First-principles data

LuAsSe2Te2 (space group No. 187), in the ScAsSe2Te2 lattice by PBE+D3(BJ) (remark: doubtful) -> average DOS within approximately ±0.2 eV of the Fermi level 0.719 states/eV per atom
LaLuO3 (space group P3m1), at 4 GPa by DFT-PBE -> volume change -3.122 %